| Formula | Space group | System | Functional | Result |
|---|---|---|---|---|
| NaPaO3 | Pnma | gap: HSE06 | the Bethe-Salpeter equation (on r2SCAN's bands) | BSE binding energy of the lowest singlet exciton 0.918 eV; splitting between the lowest singlet and the first non-dark singlet 333 meV; exciton singlet–triplet splitting 223.8 meV |
| Ti$_3$TeS$_4$(0001) slab | R$\bar{3}$m, no. 166 | slab: large | RPBE | oxygen adsorption energy calculated with the RPBE functional 2.15 eV; RPBE adsorption energy of OOH 4.88 eV; ΔE_O* − ΔE_OOH* from RPBE -2.73 eV |